Simulation summary

With r²SCAN, we obtain for hexagonal LaPO4 a mean La Bader volume of 18.7 Å3, a mean P Bader volume of 2.8 Å3 and a mean O Bader volume of 16.4 Å3. With r²SCAN, we obtain for Y2CoIr3 in R-3m a mean Y Bader volume of 13.9 Å3, a mean Co Bader volume of 12.8 Å3 and a mean Ir Bader volume of 21.0 Å3. Calculations on Ca2Ni3ZnGe4 in P-4m2 with r²SCAN yield a mean Ca Bader volume of 13.1 Å3, a mean Ni Bader volume of 15.6 Å3, a mean Zn Bader volume of 14.9 Å3 and a mean Ge Bader volume of 19.6 Å3. Calculations on C7H9FO3 in P2_12_12_1 with r2SCAN+rVV10 yield a mean C Bader volume of 8.2 Å3, a mean H Bader volume of 5.5 Å3, a mean O Bader volume of 15.8 Å3 and a mean F Bader volume of 16.2 Å3. With r2SCAN+rVV10, we obtain for Ba4AgBi8 in Pmm2 a mean Ba Bader volume of 28.9 Å3, a mean Ag Bader volume of 23.6 Å3 and a mean Bi Bader volume of 39.9 Å3. With r²SCAN, we obtain for WMoSn in I4/mmm a mean W Bader volume of 16.1 Å3, a mean Mo Bader volume of 16.2 Å3 and a mean Sn Bader volume of 23.8 Å3. With r²SCAN, we obtain for CaCoGa in P4/nmm a mean Ca Bader volume of 15.4 Å3, a mean Co Bader volume of 16.8 Å3 and a mean Ga Bader volume of 28.1 Å3. Calculations on C16H20CuN4O6 in P-1 with r2SCAN+rVV10 yield a mean N Bader volume of 11.5 Å3, a mean H Bader volume of 5.2 Å3, a mean Cu Bader volume of 12.1 Å3, a mean C Bader volume of 9.3 Å3 and a mean O Bader volume of 17.0 Å3. Calculations on La7Bi3N2 in I4/mmm with r2SCAN+rVV10 yield a mean La Bader volume of 24.7 Å3, a mean Bi Bader volume of 47.0 Å3 and a mean N Bader volume of 14.4 Å3. Calculations on RbKH2Br4 in I422 with r2SCAN+rVV10 yield a mean Rb Bader volume of 27.1 Å3, a mean K Bader volume of 22.4 Å3, a mean H Bader volume of 3.9 Å3 and a mean Br Bader volume of 41.7 Å3. Calculations on SrCa6La in C2/m with r²SCAN yield a mean Sr Bader volume of 34.2 Å3, a mean Ca Bader volume of 37.1 Å3 and a mean La Bader volume of 100.0 Å3. With r²SCAN, we obtain for V6WRe in P4/mmm a mean V Bader volume of 11.0 Å3, a mean W Bader volume of 21.2 Å3 and a mean Re Bader volume of 22.1 Å3. With r²SCAN, we obtain for Sr2MnPt3As4 in P-4m2 a mean Sr Bader volume of 18.0 Å3, a mean Mn Bader volume of 14.0 Å3, a mean Pt Bader volume of 23.4 Å3 and a mean As Bader volume of 20.3 Å3. With r²SCAN, we obtain for MgIr2B2 in I4/mmm a mean Mg Bader volume of 5.2 Å3, a mean Ir Bader volume of 19.0 Å3 and a mean B Bader volume of 8.2 Å3. Calculations on Rb2RuTa3O12 in R-3m with r²SCAN yield a mean Rb Bader volume of 29.8 Å3, a mean Ru Bader volume of 8.8 Å3, a mean Ta Bader volume of 8.9 Å3 and a mean O Bader volume of 15.2 Å3. With r²SCAN, we obtain for Y2Zn16Al in R3m a mean Y Bader volume of 16.4 Å3, a mean Zn Bader volume of 15.5 Å3 and a mean Al Bader volume of 13.9 Å3. With r²SCAN, we obtain for Sc2CoRu in Fm-3m a mean Sc Bader volume of 10.4 Å3, a mean Co Bader volume of 18.6 Å3 and a mean Ru Bader volume of 24.7 Å3. With r2SCAN+rVV10, we obtain for Tl3U2NpS6 in C2/m a mean Tl Bader volume of 30.2 Å3, a mean U Bader volume of 21.1 Å3, a mean Np Bader volume of 21.2 Å3 and a mean S Bader volume of 28.3 Å3. Calculations on Fr2PdF4 in P4/mmm with r²SCAN yield a mean Fr Bader volume of 39.3 Å3, a mean Pd Bader volume of 20.3 Å3 and a mean F Bader volume of 16.0 Å3. With r2SCAN+rVV10, we obtain for SrCdGeS4 in Ama2 a mean Sr Bader volume of 19.1 Å3, a mean Cd Bader volume of 19.6 Å3, a mean Ge Bader volume of 12.3 Å3 and a mean S Bader volume of 29.5 Å3. Calculations on La2GeO2S3 in Pnma with r²SCAN yield a mean La Bader volume of 19.3 Å3, a mean Ge Bader volume of 12.5 Å3, a mean O Bader volume of 13.1 Å3 and a mean S Bader volume of 27.0 Å3. With r²SCAN, we obtain for Y8PtIn2 in C2/m a mean Y Bader volume of 23.2 Å3, a mean Pt Bader volume of 43.0 Å3 and a mean In Bader volume of 44.1 Å3. Calculations on Ni3V2Se8 in Pbam with r²SCAN yield a mean Ni Bader volume of 12.1 Å3, a mean V Bader volume of 9.4 Å3 and a mean Se Bader volume of 25.8 Å3. With r2SCAN+rVV10, we obtain for La5C2I9 in P-1 a mean La Bader volume of 23.4 Å3, a mean C Bader volume of 14.8 Å3 and a mean I Bader volume of 46.6 Å3.